With r2SCAN+rVV10 with HSE06 band edges, we obtain for rhombohedral BaTiO3(11-20) with an YGe(010) overlayer (remark: this method failed a lab check: a barrier's change between two metals on one substrate) an electron barrier of 0.216 eV and a hole barrier of 3.45 eV.
Calculations on Ta(110) on a TiO2(101) (rutile type) substrate with r2SCAN+rVV10 with HSE06 band edges yield an electron barrier of 0.416 eV.
Calculations on Fm-3m ThN(111) on P63mc GaN(0001)A with r2SCAN+rVV10 with HSE06 band edges (remark: this method failed a lab check: a barrier's change between two metals on one substrate) yield an electron barrier of 1.68 eV and a hole barrier of 1.52 eV.
With r2SCAN+rVV10 with HSE06 band edges, we obtain for P63/mmc Tm(10-10) on Fm-3m KF(100) (remark: this method failed a lab check: a barrier's change between two metals on one substrate; 4f levels left out) an electron barrier of 0.292 eV and a hole barrier of 8.11 eV.
Calculations on Ru(0001) on an orthorhombic perovskite-type YAlO3(100) substrate with r2SCAN+rVV10 with HSE06 band edges yield an electron barrier of 3.45 eV.
With r2SCAN with HSE06 band edges, we obtain for the InAs(110)/Be interface (remark: this method failed a lab check: a barrier's change between two contacts on one III–V crystal; this method failed a lab check: a barrier's change between two nitrides or other such compounds on Si or Ge) an electron barrier of -0.726 eV and a hole barrier of 0.976 eV.
Calculations on the Si(111)/HfSi interface with r2SCAN with HSE06 band edges yield an electron barrier of 0.187 eV and a hole barrier of 0.932 eV. In experiments on HfSi on Si, the Schottky barrier for electrons is 0.53 eV (n-type, highest reported value).
With r2SCAN with HSE06 band edges, we obtain for the BeTe(110)/Mg interface (remark: this method failed a lab check: a barrier's change between two contacts on one III–V crystal; this method failed a lab check: a barrier's change between two nitrides or other such compounds on Si or Ge) an electron barrier of 1.20 eV and a hole barrier of 1.21 eV.
Calculations on CaTe(100) with a TiTc(100) overlayer with r2SCAN+rVV10 with HSE06 band edges (remark: this method failed a lab check: a barrier's change between two metals on one substrate) yield an electron barrier of 0.314 eV and a hole barrier of 1.71 eV.
Calculations on Ta(110) on CaZrO3(001) (orthorhombic perovskite structure) with r2SCAN+rVV10 with HSE06 band edges yield an electron barrier of 1.45 eV.
With r2SCAN+rVV10 with HSE06 band edges, we obtain for 4H SiC(10-10) with a Zr3AlN(010) overlayer (remark: this method failed a lab check: a barrier's change between two metals on one substrate) an electron barrier of 1.72 eV and a hole barrier of 1.42 eV.
With r2SCAN+rVV10 with HSE06 band edges, we obtain for K2S(110) with an YGe(001) overlayer (remark: this method failed a lab check: a barrier's change between two metals on one substrate) an electron barrier of 0.360 eV and a hole barrier of 3.00 eV.
Calculations on SrZn2P2(10-11) with a Cu3Sn(001) overlayer with r2SCAN+rVV10 with HSE06 band edges (remark: this method failed a lab check: a barrier's change between two metals on one substrate) yield an electron barrier of 1.14 eV and a hole barrier of 0.302 eV.
With r2SCAN+rVV10 with HSE06 band edges, we obtain for AlGaN2(010) [wurtzite (10-10)] with a Cu(100) overlayer (remark: this method failed a lab check: a barrier's change between two metals on one substrate) an electron barrier of 2.19 eV and a hole barrier of 2.20 eV.
With r2SCAN with HSE06 band edges, we obtain for the SiGe(110)/HfN interface (remark: this method failed a lab check: a barrier's change between two nitrides or other such compounds on Si or Ge) an electron barrier of 0.826 eV and a hole barrier of 0.208 eV.
With r2SCAN+rVV10 with HSE06 band edges, we obtain for NaCl(100) with a HoHg(110) overlayer (remark: this method failed a lab check: a barrier's change between two metals on one substrate; 4f levels left out) an electron barrier of 1.26 eV and a hole barrier of 5.43 eV.